Simulation summary

aqueous equilibrium [TeO(OH)5]⁻ + C6H6O2 ⇌ [TeO(C6H4O2)(OH)3]⁻ + 2 H2O, ligand, in any protonation state: catecholate
functional: r²SCAN-D4/SMD//B3LYP-D4 with no outer waters
remark: not checked against measurements, and ωB97M-V/SMD's mean absolute error on binding constants is 8.1 log units
common logarithm of the reaction equilibrium constant at 25 °C: 5.8

the aqueous cleavage of the Si-C bond of Si(OH)2F-CH2SiH3 (a cluster model of SiC or SiCO) by HF2⁻, 3 further explicit waters, etchant at 1 mol/L, associative path
functional: r²SCAN-D4/SMD//B3LYP-D4
remark: this method missed its lab check; the change with temperature is unreliable
lg(k/s⁻¹) per bond from Eyring theory at 80 °C and c(etchant) = 1 mol/L: -6.6

an isolated pair of neutral H and Al atoms, lowest electronic state found, relative to the separate atoms
functional: scalar-relativistic r²SCAN
remark: not checked against measurements
potential energy of interaction with the atoms 0.6 Å apart: 33.18 eV
potential energy of interaction with the atoms 0.7 Å apart: 20.88 eV
potential energy of interaction with the atoms 0.8 Å apart: 12.51 eV
potential energy of interaction with the atoms 0.9 Å apart: 6.874 eV
potential energy of interaction with the atoms 1 Å apart: 3.116 eV
potential energy of interaction with the atoms 1.1 Å apart: 0.645 eV

H2O on the (110) surface of molybdenum
functional: rev-vdW-DF2
remark: this method missed its lab check
adsorption energy E_ads (negative = bound): -0.68 eV

cubic perovskite SrTiO3, As-for-O substitution
functional: r2SCAN
distance between As and its nearest neighbor Ti in the -1 charge state: 2.25 Å
magnitude of the As displacement from its lattice site for defect charge -1: 0.24 Å

NiAl (Pm-3m), suspended (110)-oriented film, 1.82 nm in thickness,, 9 atomic layers, with 8.6 N atoms/nm² adsorbed in an ordered layer on the top face
functional: PBEsol on rescaled r²SCAN geometries
remark: this method missed its lab check on elements' work functions
work function Φ averaged over both faces: 5.33 eV

clean Ge(111)-(2×2) adatom reconstruction, neutral As atom on Ge's site, 1.66 nm² cell
functional: RPBE//r²SCAN+rVV10
remark: r2SCAN+rVV10 missed its lab check; its electronic state is in doubt
segregation energy from the sixth atomic layer to the top atomic layer (a site that bears an adatom) (negative if favourable): -0.58 eV

rutile SnO2 (P42/mnm), Na-for-Sn substitution
functional: r2SCAN
remark: this charge state isn't settled
Bader charge of the Na atom in charge state +1: 0.87 e

amorphous Ga-Zn oxide (Ga:Zn = 2:1), Ga atom (bonded to 4 O at 1.79 to 1.90 Å), defect-free, quenched sample 1
functional: r²SCAN with semicore states
remark: such values missed their lab check; a learned potential made the glass
C_Q(⁷¹Ga): -22.1 MHz

bare a-Al2O3 surface, surface Al atom (bonded to 5 O; 2.4 Å below the adsorbate-free surface's top heavy atom) beside reacted AlMe3 (split into C2H6Al (on Al and O) and CH3 (on Al)), coverage 0.90 per nm²
functional: r²SCAN+rVV10
remark: one small patch, and a learned potential made the glass; other products may be lower
shortest Al-O bond distance: 1.82 Å
maximum bond distance r_max(Al–O): 1.89 Å

SiClF3_ads → SiF3_ads + Cl_ads on silicon-terminated CoSi2(111)
functional: optB88-vdW//rev-vdW-DF2
remark: the same calculation in rev-vdW-DF2 missed its lab check
E_TS − E_IS, with the adsorbed reactant as initial state: 1.03 eV
apparent activation energy relative to the gas-phase reactant: 0.69 eV

α-ThSi2-type LaSi2 (I41/amd), r2SCAN structure
functional: r²SCAN+SOC
ρ₀λ product along a (constant mean free path approximation): 13.9 ×10⁻¹⁶ Ω m²
ρ₀λ product along c (constant mean free path approximation): 15.4 ×10⁻¹⁶ Ω m²
ρλ product (constant mean free path, from the direction-averaged conductivity): 14.4 ×10⁻¹⁶ Ω m²